second intermediate in the aqueous cleavage of the Si-Si bond of Si(OH)-Si under the dimer of a nine-atom cage cut from Si(100) and capped with H (a cluster model of silicon) by OH⁻, 3 further explicit waters, etchant at 1 mol/L, associative path; at this point: with the bond broken and a new group on the center / ωB97M-V/SMD//B3LYP-D4 / IAO-derived charge of the silicon center 1.11 e / partial charge on the leaving silicon from intrinsic atomic orbital analysis -0.32 e
the second intermediate in the aqueous cleavage of the Si-Si bond of Si(OH)3-SiH2OH (a cluster model of silicon) by HF, 3 further explicit waters, etchant at 1 mol/L, associative path; at this point: with the bond broken and a new group on the center / ωB97M-V/SMD//B3LYP-D4 / IAO-derived charge of the silicon center 1.99 e / partial charge on the leaving silicon from intrinsic atomic orbital analysis 0.19 e / Si-F Wiberg bond order (new bond) 0.62
the intermediate in the aqueous cleavage of the Si-Ge bond of SiH2(GeH3)-GeH3 (a cluster model of SiGe) by water (helped by HF), 3 further explicit waters, etchant at 1 mol/L, direct path with no adduct; at this point: with the bond broken and a new group on the center / ωB97M-V/SMD//B3LYP-D4 / IAO-derived charge of the silicon center 0.86 e / partial charge on the leaving germanium from intrinsic atomic orbital analysis -0.30 e / Si-O Wiberg bond order (new bond) 0.69
second intermediate in the aqueous cleavage of the Si-C bond of SiF3-CH(SiH3)2 (a cluster model of SiC or SiCO) by OH⁻, 3 further explicit waters, etchant at 1 mol/L, associative path; at this point: with the bond broken and a new group on the center / ωB97M-V/SMD//B3LYP-D4 / IAO-derived charge of the silicon center 2.11 e / partial charge on the leaving carbon from intrinsic atomic orbital analysis -1.33 e / Si-O Wiberg bond order (new bond) 0.92
third transition state in the aqueous cleavage of the Si-Si bond of Si(OH)3-SiH3 (a cluster model of silicon) by water, 1 further explicit water, in pure water, associative path; at this point: 2 H transfers / ωB97M-V/SMD//B3LYP-D4 / IAO-derived charge of the silicon center 1.93 e / partial charge on the leaving silicon from intrinsic atomic orbital analysis 0.00 e
the third intermediate in the aqueous cleavage of the Si-Si bond of Si(SiH3)F2-SiH3 (a cluster model of silicon) by HF2⁻ with NH4⁺, 3 further explicit waters, etchant at 1 mol/L, its parts already together, associative path; at this point: with the bond broken and a new group on the center / ωB97M-V/SMD//B3LYP-D4 / IAO-derived charge of the silicon center 1.67 e / partial charge on the leaving silicon from intrinsic atomic orbital analysis -0.27 e
the third transition state in the aqueous cleavage of the Si-Si bond of Si(OSiH3)(SiH3)(OH)-SiH3 (a cluster model of silicon with oxygen) by OH⁻, 3 further explicit waters, etchant at 1 mol/L, associative path; at this point: H transfer / ωB97M-V/SMD//B3LYP-D4 / IAO-derived charge of the silicon center 1.51 e / partial charge on the leaving silicon from intrinsic atomic orbital analysis -0.04 e
second intermediate in the aqueous cleavage of the Si-Si bond of SiF-Si across the dimer of a nine-atom cage cut from Si(100) and capped with H (a cluster model of silicon) by OH⁻, 3 further explicit waters, etchant at 1 mol/L, associative path; at this point: with the bond broken and a new group on the center / ωB97M-V/SMD//B3LYP-D4 / IAO-derived charge of the silicon center 1.14 e / partial charge on the leaving silicon from intrinsic atomic orbital analysis -0.43 e / Si-O Wiberg bond order (new bond) 0.80
second intermediate in the aqueous cleavage of the Si-Si bond of Si(SiH3)(OH)F-SiH3 (a cluster model of silicon) by HF2⁻, 3 further explicit waters, etchant at 1 mol/L, associative path; at this point: with the bond broken and a new group on the center / ωB97M-V/SMD//B3LYP-D4 / IAO-derived charge of the silicon center 1.65 e / partial charge on the leaving silicon from intrinsic atomic orbital analysis -0.27 e
the third transition state in the aqueous cleavage of the Si-Ge bond of SiH2(GeH3)-GeH3 (a cluster model of SiGe) by OH⁻, 3 further explicit waters, etchant at 1 mol/L, associative path; at this point: H transfer / ωB97M-V/SMD//B3LYP-D4 / IAO-derived charge of the silicon center 0.88 e / partial charge on the leaving germanium from intrinsic atomic orbital analysis -0.10 e
IM2 (aqueous Si–Ge cleavage by OH⁻, SiH(OH)2-GeH3 cluster model of SiGe), 3 further explicit waters, etchant at 1 mol/L, associative path; at this point: with the bond broken and a new group on the center / ωB97M-V/SMD//B3LYP-D4 / IAO-derived charge of the silicon center 1.67 e / partial charge on the leaving germanium from intrinsic atomic orbital analysis -0.38 e
third transition state (TS3) in the mechanism by which HF breaks the Si–Ge bond of SiHF2-GeH3 (a cluster representing SiGe) in water, 3 further explicit waters, etchant at 1 mol/L, associative path; at this point: 2 H transfers / ωB97M-V/SMD//B3LYP-D4 / IAO-derived charge of the silicon center 1.85 e / partial charge on the leaving germanium from intrinsic atomic orbital analysis -0.35 e
second intermediate in the aqueous cleavage of the Si-H bond of Si(OH)F2-H by OH⁻, 3 further explicit waters, etchant at 1 mol/L, associative path; at this point: with the bond broken and a new group on the center / ωB97M-V/SMD//B3LYP-D4 / IAO-derived charge of the silicon center 2.05 e / partial charge on the leaving hydrogen from intrinsic atomic orbital analysis -0.53 e
intermediate in the aqueous cleavage of the Si-Si bond of Si(BH3⁻)(SiH3)(OH)-SiH3 (a cluster model of silicon with boron) by F⁻, 3 further explicit waters, etchant at 1 mol/L, direct path with no adduct; at this point: with the bond broken and a new group on the center / ωB97M-V/SMD//B3LYP-D4 (remark: continuum solvation is poor at so high a charge) / IAO-derived charge of the silicon center 1.22 e / partial charge on the leaving silicon from intrinsic atomic orbital analysis -0.27 e / Si-F Wiberg bond order (new bond) 0.57
second intermediate in the aqueous cleavage of the Si-Si bond of Si(OSiH3)(SiH3)2-SiH3 (a cluster model of silicon under its native oxide) by OH⁻, 3 further explicit waters, etchant at 1 mol/L, associative path; at this point: with the bond broken and a new group on the center / ωB97M-V/SMD//B3LYP-D4 / IAO-derived charge of the silicon center 1.03 e / partial charge on the leaving silicon from intrinsic atomic orbital analysis -0.23 e
SiH2(OH)-SnH3 cluster model of SiGeSn at the third transition state of silicon–tin bond scission by OH⁻ in water, 3 further explicit waters, etchant at 1 mol/L, associative path; at this point: H transfer / ωB97M-V/SMD//B3LYP-D4 / IAO-derived charge of the silicon center 1.34 e / partial charge on the leaving tin from intrinsic atomic orbital analysis 0.23 e
Si(GeH3)F2-GeH3 cluster model of SiGe at the third transition state of silicon–germanium bond scission by OH⁻ in water, 3 further explicit waters, etchant at 1 mol/L, associative path; at this point: H transfer / ωB97M-V/SMD//B3LYP-D4 / IAO-derived charge of the silicon center 1.64 e / partial charge on the leaving germanium from intrinsic atomic orbital analysis -0.18 e
fourth transition state in the aqueous cleavage of the Si-O bond of SiF3-OSi(OH)3 (a cluster model of SiO2) by two HF, 3 further explicit waters, etchant at 1 mol/L, its parts already together, associative path; at this point: Si-O breaks / ωB97M-V/SMD//B3LYP-D4 / IAO-derived charge of the silicon center 2.09 e / partial charge on the leaving oxygen from intrinsic atomic orbital analysis -0.92 e
fourth transition state in the aqueous cleavage of the Si-Si bond of Si(SiH3)F2-SiH3 (a cluster model of silicon) by HF2⁻, 3 further explicit waters, etchant at 1 mol/L, associative path; at this point: 2 H transfers / ωB97M-V/SMD//B3LYP-D4 / IAO-derived charge of the silicon center 1.69 e / partial charge on the leaving silicon from intrinsic atomic orbital analysis -0.20 e
SiH2(OH)-SnH3 cluster model of SiGeSn at the third transition state of silicon–tin bond scission by HF2⁻ in water, 3 further explicit waters, etchant at 1 mol/L, direct path with no adduct; at this point: H transfer / ωB97M-V/SMD//B3LYP-D4 / IAO-derived charge of the silicon center 1.46 e / partial charge on the leaving tin from intrinsic atomic orbital analysis -0.18 e
second intermediate in the aqueous cleavage of the Si-H bond of SiH2(GeH3)-H (a cluster model of SiGe) by OH⁻, 3 further explicit waters, etchant at 1 mol/L, associative path; at this point: with the bond broken and a new group on the center / ωB97M-V/SMD//B3LYP-D4 / IAO-derived charge of the silicon center 0.89 e / partial charge on the leaving hydrogen from intrinsic atomic orbital analysis -0.51 e / Si-O Wiberg bond order (new bond) 0.78
second intermediate in the aqueous cleavage of the Si-Si bond of SiH2-SiH2 in the ring SiH2(SiH2)3 (a cluster model of amorphous silicon) by HF2⁻, 3 further explicit waters, etchant at 1 mol/L, associative path; at this point: with the bond broken and a new group on the center / ωB97M-V/SMD//B3LYP-D4 / IAO-derived charge of the silicon center 0.89 e / partial charge on the leaving silicon from intrinsic atomic orbital analysis -0.34 e / Si-F Wiberg bond order (new bond) 0.59
second intermediate in the aqueous cleavage of the Si-Si bond of SiH2(OH)-Si(SiH3)2GeH3 (a cluster model of SiGe) by HF, 3 further explicit waters, etchant at 1 mol/L, associative path; at this point: with the bond broken and a new group on the center / ωB97M-V/SMD//B3LYP-D4 / IAO-derived charge of the silicon center 1.45 e / partial charge on the leaving silicon from intrinsic atomic orbital analysis -0.44 e / Si-F Wiberg bond order (new bond) 0.61
second TS in the aqueous Si-N bond-breaking reaction between HF and the Si(NH2)3-N(CH3)2 cluster model of SiCN, 3 further explicit waters, etchant at 1 mol/L, associative path; at this point: Si-N breaks / ωB97M-V/SMD//B3LYP-D4 / IAO-derived charge of the silicon center 1.86 e / partial charge on the leaving nitrogen from intrinsic atomic orbital analysis -0.53 e